Sn2S3Se (space group Cm), neutral S-on-Se antisite (site 2 of 2), 24-atom cell / HSE06@PBE / calculated largest energy gap near the Fermi level 1.863 eV / calculated electronic gap between occupied and empty levels 1.863 eV
FeZr$_{6}$Te$_{2}$ (space group P31m) / rev-vdW-DF2 / DOS near E$_{F}$ (about ±0.4 eV) 0.876 states/eV per atom
SnVS$_{4}$ (space group P2/m) / PBE+D3(BJ) / DOS near E$_{F}$ (about ±0.2 eV) 0.446 states/eV per atom / spin polarization P close to the Fermi level 58.80 % / maximum spin magnetic moment on a single atom 0.798 Bohr magnetons
marcasite-type RuSb$_{2}$(010) surface, 10.0 Å film / r²SCAN / work function φ 4.74 eV
ordered Cd$_{0.75}$Zn$_{0.25}$S (space group P3m1), neutral Cd vacancy (site 1 of 3), 32-atom cell, from the pure elements / MACE-MPA-0+D3(BJ) (machine-learned potential) / formation enthalpy 2.96 eV
FeNaO$_{2}$ (space group C2/m), Co at the Fe position, 1 in 8 / r²SCAN (remark: doubtful: it includes the strain energy of another functional's geometry) / substitution energy 1.43 eV
cubic BN(110) surface, 5.1 Å film / PET-OMat-S (machine-learned potential) / E$_{surf}$ 2.74 J m⁻²
FeB(001) surface (space group Cmcm), 7.4 Å film / GGA-PBEsol / DOS near E$_{F}$ (about ±0.2 eV) 0.801 states/eV per atom / spin polarization P close to the Fermi level -62.06 % / maximum spin magnetic moment on a single atom 1.672 Bohr magnetons
Zn$_{3}$CdMg$_{2}$O$_{6}$ (space group P3m1), Ga at the Cd position, 1 in 4 / GGA-PBE / cell parameter a 3.102 angstrom / c lattice constant 15.15 angstrom / average bond length at the dopant site (6 nearest neighbors) 2.135 angstrom / ΔV/V (per-atom volumes) -0.220 %
ScAgKCsCl$_{6}$ (space group F$\bar{4}$3m), Hg at the Ag position, 1 in 4 / r²SCAN / cell parameter a 10.47 angstrom / average bond length at the dopant site (6 nearest neighbors) 2.790 angstrom / ΔV/V (per-atom volumes) 2.441 %
Zn2STe (space group P3m1), (11-20) surface, 8.1 Å film / HSE / conduction band minimum below the vacuum level 3.02 eV
ordered MoS$_{1.5}$Te$_{0.25}$Se$_{0.25}$, atomically thin sheet / GGA-PBEsol (remark: doubtful) / ionization energy 5.79 eV
ordered Sr$_{0.5}$Ca$_{0.5}$Mg$_{2}$ (space group P6$_{3}$mc) / GGA-PBEsol / volume per atom 29.0 Å^3/atom
HfSiO$_{4}$(010) surface (space group Cmmm), 9.8 Å film / MACE-MPA-0 (machine-learned potential) / E$_{surf}$ 1.33 J m⁻²
NbTaN (space group P1) / PET-MAD-S 1.6 (machine-learned potential) / volume per atom 13.4 Å^3/atom
NbMn, (010) film, about 11 Å thick ({110} on the underlying cubic axes), with Cr for the outermost Mn / GGA-PBE / DOS near E$_{F}$ (about ±0.2 eV) 1.075 states/eV per atom / spin polarization P close to the Fermi level 14.39 % / maximum spin magnetic moment on a single atom 1.706 Bohr magnetons
AlTlF$_{4}$ (space group I4/mcm), Si at the Al position, 1 in 4 / RPBE / substitution energy 4.11 eV
defect chalcopyrite Ga$_{2}$ZnS$_{4}$, Pb at the Ga position (site 1 of 2), 1 in 10 / GGA-PBE / total spin magnetic moment of the cell 1 Bohr magnetons / maximum spin magnetic moment on a single atom 0.125 Bohr magnetons
B2 CoTi(110) surface (space group Pm$\bar{3}$m), 8.4 Å film / GGA-PBE / work function φ 4.07 eV
KNO$_{3}$ phase IV(010) surface (space group Pnma), 5.3 Å film / PBEsol+D3 / conduction band minimum below the vacuum level 2.50 eV
WSiC$_{2}$ (space group P3m1), neutral C-on-W antisite (site 2 of 2), 32-atom cell, from the pure elements / GGA-PBE / formation enthalpy 1.95 eV
Cd$_{2}$CaP$_{2}$ (space group P$\bar{3}$m1) / r²SCAN / enthalpy of formation -0.71 eV/atom
NiCoGe$_{2}$ (space group Pmn2$_{1}$) / PET-OMat-S (machine-learned potential) / enthalpy of formation -0.26 eV/atom
ordered Ge$_{0.2}$Si$_{0.8}$C (space group Imm2), B at the Si position (site 1 of 2), 12.5% B / GGA-PBEsol / calculated largest energy gap near the Fermi level 1.060 eV / calculated electronic gap between occupied and empty levels 0.000 eV